crystal  symmetry  system  functional  remark  result
rhombohedral Sb2Te3  R-3m, #166  tetradymite structure, stretched along [0001] under uniaxial stress  rev-vdW-DF2  -  true tensile stress (at 1% tensile strain) 0.26 GPa; true tensile stress (at 2.5% tensile strain) 0.59 GPa; true tensile stress (at 5% tensile strain) 0.96 GPa; true tensile stress (at 7.5% tensile strain) 1.16 GPa; true tensile stress (at 8.8% tensile strain) 1.23 GPa; true tensile stress (at 9.4% tensile strain) 1.24 GPa
Cu  Fm-3m  ordered alloy with Ir on 1 of 16 Cu sites, neutral Cu15Ir cell of symmetry Im-3m, in tension along [110], other stresses relaxed  RPBE  -  true tensile stress (at 1% tensile strain) 1.25 GPa; true tensile stress (at 2.5% tensile strain) 2.72 GPa; true tensile stress (at 5% tensile strain) 4.29 GPa; true tensile stress (at 6.2% tensile strain) 4.67 GPa; true tensile stress (at 7.5% tensile strain) 4.81 GPa; true tensile stress (at 8.8% tensile strain) 4.68 GPa
cubic ZnTe  F-43m, #216  under uniaxial tension along [100], all other stress components relaxed  DFT (PBEsol)  -  true tensile stress (at 1% tensile strain) 0.44 GPa; true tensile stress (at 2.5% tensile strain) 1.12 GPa; true tensile stress (at 5% tensile strain) 2.32 GPa; true tensile stress (at 7.5% tensile strain) 3.60 GPa; true tensile stress (at 10% tensile strain) 4.93 GPa; true tensile stress (at 12.5% tensile strain) 6.26 GPa
GaN  P6_3mc, #186  ordered alloy formed by replacing 1 out of every 8 Ga atoms with Ge, wurtzite, charge-neutral Ga7GeN8 supercell, space group P3m1, uniaxial tension along [0001], other stress components relaxed  r2SCAN meta-GGA  run without spin, though a magnetic state lies lower at the highest stress  true tensile stress (at 11.9% tensile strain) 26.3 GPa; true tensile stress (at 12.5% tensile strain) 26.5 GPa; true tensile stress (at 13.1% tensile strain) 26.7 GPa; true tensile stress (at 13.8% tensile strain) 26.8 GPa; true tensile stress (at 14.4% tensile strain) 26.8 GPa; true tensile stress (at 15% tensile strain) 25.6 GPa
rhombohedral PtCoO2  R-3m, #166  delafossite lattice, stretched along [10-10] under uniaxial stress, all other stresses vanishing  r2SCAN meta-GGA  -  true tensile stress (at 1% tensile strain) 2.96 GPa; true tensile stress (at 2.5% tensile strain) 7.22 GPa; true tensile stress (at 5% tensile strain) 14.0 GPa; true tensile stress (at 7.5% tensile strain) 20.5 GPa; true tensile stress (at 10% tensile strain) 26.2 GPa; true tensile stress (at 12.5% tensile strain) 30.9 GPa
InAs  F-43m  in tension along [210], other stresses relaxed  DFT (PBEsol)  -  true tensile stress (at 15% tensile strain) 7.81 GPa; true tensile stress (at 17.5% tensile strain) 8.54 GPa; true tensile stress (at 20% tensile strain) 8.82 GPa; true tensile stress (at 21.2% tensile strain) 8.80 GPa; true tensile stress (at 22.5% tensile strain) 8.42 GPa
hexagonal WC  P-6m2, #187  WC prototype, tensile loading in the [2-1-10] direction at a fixed negative pressure of magnitude 2 GPa, other stresses relaxed, stress and strain referenced to the hydrostatic state  RPBE  -  true tensile stress (at 30% tensile strain) 59.7 GPa
cubic RhSi  P2_13, #198  B20 structure, tension along [110], transverse stresses relaxed  r2SCAN meta-GGA  -  true tensile stress (at 1% tensile strain) 2.51 GPa; true tensile stress (at 2.5% tensile strain) 5.97 GPa; true tensile stress (at 5% tensile strain) 10.9 GPa; true tensile stress (at 7.5% tensile strain) 14.6 GPa; true tensile stress (at 10% tensile strain) 17.4 GPa; true tensile stress (at 10.8% tensile strain) 17.8 GPa